DFT results

TiTaO4 (space group Cmmm), +1% biaxial strain in the (100) plane by PBEsol -> volume 11 Å³/atom
NaFeSn2O6 (space group C2/c), spins ferromagnetic by LDA -> largest single-site spin moment (m$_{max}$) 3.907 μ_B
CuAu-ordered GaInSb$_2$ (space group P-4m2) by PBEsol (remark: doubtful) -> isotropic shear modulus μ (Hill approximation) 22.54 GPa, isotropic Young's modulus in the Voigt–Reuss–Hill (VRH) scheme 58.26 GPa, stiffness matrix element C11 76.85 GPa, stiffness matrix element C12 27.33 GPa, stiffness matrix element C13 35.47 GPa, stiffness matrix element C33 70.40 GPa
NiCu2Zn (space group P4/mmm), -1% biaxial strain in the (001) plane by PBEsol -> average DOS within approximately ±0.2 eV of the Fermi level 0.281 states/eV per atom, mean Fermi velocity ⟨v$_F$⟩ 6.199 10⁵ m/s, energy relative to the unstrained structure 1.662 meV per atom, average in-plane stress (σ$_{xx}$ + σ$_{yy}$)/2 (tensile > 0) -2.228 GPa
disilver sulfide (Ag$_2$S) (space group Fm-3m) by r²SCAN -> ΔE$_f$ -0.1 eV per atom [experimental value: Ag2S (α orthorhombic, P21/c): formation enthalpy -32.59 kJ/mol, or -0.1126 eV/atom (298.15 K)]
Sr2CdWO6 (space group Imm2) by LDA+U (remark: doubtful) -> hole effective mass (harmonic mean over directions) 0.637 mₑ
Ag3Cu4Al5 (space group Cmm2), at 20 GPa by PBEsol -> longest center-to-vertex distance in the Al coordination polyhedron 3.073 Å, volumetric change -12.24 %
Nb3Si (space group I-4), -2.25% biaxial strain in the (001) plane by LAK -> average DOS within approximately ±0.4 eV of the Fermi level 0.622 states/eV per atom